First-principles data

compound	space group	system	functional	remark	result
KLaTi₂O₆	P4/mmm	Cl_O defect (site 3 of 3), 1 in 24	DFT (PBEsol)	-	substitution energy 3.1 eV
Al₃B₃P₄As₂	P3m1	neutral V_B defect (next to 4 P), 48-atom cell	r2SCAN meta-GGA	-	mean outward displacement of first-shell atoms from the defect site 0.027 Å; displacement d_max of the most displaced host atom 0.449 Å
Zr2FePd	P4/mmm	(110) surface, 4.5 Å film	PBEsol+DMFT	-	highest long-lived on-site d-electron moment in the paramagnetic (PM) phase 0.281 Bohr magnetons; largest equal-time local magnetic moment of any d shell 1.843 Bohr magnetons; quasiparticle mass enhancement factor m*/mb 1.167
BaCu₂P₄	Fddd	(010) surface, 7.5 Å film	PET-OMAD-S (machine-learned potential)	-	surface energy per unit area 0.7 J/m²
Mg5Zn3O8	P2/m	Ag substituting for Mg (site 3 of 3), 1 in 10	HSE06 hybrid DFT	-	theoretical energy separation between the highest filled and lowest empty states 1.503 eV; net spin magnetization integrated over the cell 1 Bohr magnetons; highest spin moment of any atom 0.500 Bohr magnetons
Y₆CoBr₁₀	P-1	(010) surface, 8.0 Å film	DFT (PBEsol)	-	E_vac − E_CBM 3.8 eV
MgSnAt₄	C2/m	nanosheet, 1 layer	r2SCAN+D3(BJ)	-	E_vac − E_CBM 3.3 eV
PdGeSe₃	C2/m	Cl_Se defect (site 1 of 3), 1 in 18	r2SCAN+rVV10	-	substitution energy 0.4 eV
4Hb-TaS₂	P6₃/mmc	Br_S defect (site 1 of 2), 1 in 24	HSE12	-	density of states within about 0.4 eV of the Fermi energy 0.421 states/eV per atom
BaLaFeNbO₆	I-4	N_O defect (6-fold site), 1 in 24	DFT (PBEsol)	-	density of states within about 0.4 eV of the Fermi energy 0.290 states/eV per atom; spin polarisation near the Fermi level -94.02 %; net spin magnetization integrated over the cell 17 Bohr magnetons; highest spin moment of any atom 3.584 Bohr magnetons
V₅Al₂	C2/m	(001) surface, 13.2 Å film	HSE06 hybrid DFT	doubtful: it includes the strain energy of another functional's geometry	surface energy per unit area 2.6 J/m²
cubic Zr₂C	Fd-3m	(001) surface, 9.3 Å film	HSE06 hybrid DFT	doubtful: it includes the strain energy of another functional's geometry	surface energy per unit area 1.9 J/m²
SnGe3RuP4	P1	-	PBEsol0	-	theoretical electronic band gap 2.4 eV
Pd₇Sn₈	P2/m	-	r2SCAN meta-GGA	-	volume per atom 20 A^3/atom
baryte (BaSO₄)	-	(100) surface, 4.4 Å film	optB88-vdW	-	theoretical electronic band gap 5.5 eV
USb2	P4/nmm	Bi substituting for Sb (8-fold site), 1 in 16	DFT (PBEsol)	-	density of states within about 0.4 eV of the Fermi energy 2.179 states/eV per atom; net spin magnetization integrated over the cell 0.000 Bohr magnetons; highest spin moment of any atom 1.809 Bohr magnetons